Computed values

| compound | symmetry | case | functional | remark | initial-state shift in La 3d core-electron binding energy (ΔCEBE) from its perfect-crystal value, for a single atom 3.2 Å from the defect center [eV] | initial-state shift in La 3d core-electron binding energy (ΔCEBE) from its perfect-crystal value, for a single atom 4.4 Å from the defect center [eV] | initial-state shift in La 3d core-electron binding energy (ΔCEBE) from its perfect-crystal value, for a single atom 5.0 Å from the defect center [eV] | initial-state shift in La 3d core-electron binding energy (ΔCEBE) from its perfect-crystal value, for a single atom 5.9 Å from the defect center [eV] | initial-state shift in La 3d core-electron binding energy (ΔCEBE) from its perfect-crystal value, for a single atom 7.0 Å from the defect center [eV] |
|---|---|---|---|---|---|---|---|---|---|
| hexagonal La2O3 | P-3m1 | Zr on La's site next to a vacancy of La, charge -2 | DFT (r2SCAN) | such values missed their lab check, which had only other elements | -0.09 | -0.39 | 0.12 | -0.44 | -0.40 |